Calculated properties

## beta-KCeF₄
r2SCAN+U results
electron occupation of the 2p subshell per fluorine atom: 5.6
DOS-weighted average of E − E_VBM over occupied F 2p states: -5.26 eV

## La₆In₅Ga (Cmmm, no. 65)
DFT-r2SCAN results
interband part of Im ε(ω) at a photon energy of 0.5 eV: 15
interband part of Im ε(ω) at a photon energy of 0.75 eV: 34
interband part of Im ε(ω) at a photon energy of 1 eV: 54
interband part of Im ε(ω) at a photon energy of 1.25 eV: 46
interband part of Im ε(ω) at a photon energy of 1.5 eV: 35
interband part of Im ε(ω) at a photon energy of 2 eV: 22

## O3-type sodium chromium disulfide
DFT-r2SCAN results
bulk modulus B: 66 GPa

## Rb2MnBr4 (P21/m)
r2SCAN+U+rVV10 shifted to the HSE06 gap results
E_onset (direct absorption, α = 1/μm): 5.01 eV
computed absorption onset relative to the band gap: 0.20 eV
E_onset (direct absorption, α = 10/μm): 5.32 eV
direct absorption coefficient at 589 nm: 0.00 per μm
ideal solar cell efficiency for a 0.5 μm thick absorber with direct absorption only: 0.0 %